Calculations on the Cd-Cd pair (Cd_Ga–Cd_Ga) in α-GaN (charge +1, spin 3/2, about C1 symmetry, nucleus: Ga with 4 N at 1.94 to 1.95 Å, 3.85 Å from the atom with the most spin, mean of 2 alike) with HSE (remark: the isotropic part lacks core polarization) yield a gallium-69 hyperfine parameter along the principal axis of weakest coupling of -28.5 MHz, a ⁶⁹Ga A-tensor eigenvalue of intermediate magnitude of -31.2 MHz and a ⁶⁹Ga A-tensor eigenvalue of largest magnitude of -32.1 MHz.
Calculations on the Fe-Mg pair (Fe_Ga–Mg_Ga) in beta-Ga₂O₃ (charge -1, spin 5/2, on the Ga site with 6 O at a mean 2.00 Å and the Ga site with 6 O at a mean 2.00 Å, about C1 symmetry, nucleus: Ga with 4 O at 1.81 to 1.87 Å, 3.26 Å from the atom with the most spin) with HSE (remark: the isotropic part lacks core polarization) yield a gallium-69 hyperfine parameter along the principal axis of weakest coupling of 8.40 MHz, a ⁶⁹Ga A-tensor eigenvalue of intermediate magnitude of 9.05 MHz and a ⁶⁹Ga A-tensor eigenvalue of largest magnitude of 11.8 MHz.
With HSE, we obtain for vanadium (V, which isn't a vacancy) on Ga's site in zinc-blende GaAs (F-43m) (charge -1, spin 3/2, about C3v symmetry, nucleus: Ga with 4 As at 2.42 to 2.46 Å, 4.15 Å from the atom with the most spin, mean of 3 alike) (remark: the isotropic part lacks core polarization) a gallium-69 hyperfine parameter along the principal axis of weakest coupling of 64.7 MHz, a ⁶⁹Ga A-tensor eigenvalue of intermediate magnitude of 64.9 MHz and a ⁶⁹Ga A-tensor eigenvalue of largest magnitude of 68.9 MHz.